First-principles data

crystal & space group & method & remark & lowest optical-branch frequency at the BZ center (negative for an imaginary mode) [cm⁻¹] \\
\hline
TaIr5 intermetallic & #65 & GGA-PBEsol & - & 120.4 \\
Rb2NiBr5 (rubidium nickel bromide) & #107 & MACE-MPA-0 (machine-learned potential) & - & 23.98 \\
Ta5Nb4Pt intermetallic & #123 & GGA-PBEsol & - & 38.48 \\
HfTiSi (hafnium titanium silicide) & #189 & PET-OMat-S (machine-learned potential) & - & 107.2 \\
TaSi2C3 & #36 & GGA-PBEsol & - & 123.8 \\
CoAlGe (cobalt aluminum germanide) & #129 & GGA-PBEsol & - & 140.6 \\
Mo3N2 (molybdenum nitride) & #166 & GGA-PBEsol & - & 119.4 \\
SrYAu2Zn2 intermetallic & #164 & GGA-PBEsol & - & 62.06 \\
Zn3Mg2S4Se & #119 & PET-MAD-S 1.6 (machine-learned potential) & - & 59.99 \\
Co2NiAg & I4/mmm & PET-OMat-S (machine-learned potential) & - & 126.1 \\
Sr4Ca3Au2 intermetallic & #12 & AM05 & - & 41.02 \\
RuCuAl3 intermetallic & #107 & MACE-MPA-0 (machine-learned potential) & - & 122.1 \\
TaNb3Ti2C6 (tantalum niobium titanium carbide) & #12 & MACE-MPA-0 (machine-learned potential) & - & 117.9 \\
Au6AgIn2 intermetallic & #136 & r²SCAN & - & 32.99 \\
Zr2TiVN4 & R3m & PET-OMAD-S (machine-learned potential) & - & 134.6 \\
MoCr3Rh4 & I4/mmm & SevenNet-l3i5 (machine-learned potential) & not the ground state & -48.64 \\
V3W3N4 (vanadium tungsten nitride) & #99 & GGA-PBEsol & - & 80.31 \\
Ba4CaTe5 (barium calcium telluride) & #166 & GGA-PBEsol & - & 35.97 \\
Co3PdNi2 intermetallic & #123 & EAM (force field) & - & 92.27 \\
WPt5 intermetallic & #65 & PET-OMat-S (machine-learned potential) & - & 84.65 \\
Al5P2Sb3 & R3m & GGA-PBEsol & - & 39.72 \\
Sr3Ca4 & I4/mmm & GGA-PBEsol & - & 51.73 \\
ZnCd4SeTe4 & #119 & GGA-PBEsol & - & 29.24 \\
Y2IrSi2 (yttrium iridium silicide) & #12 & PET-OMAD-S (machine-learned potential) & - & 83.34 \\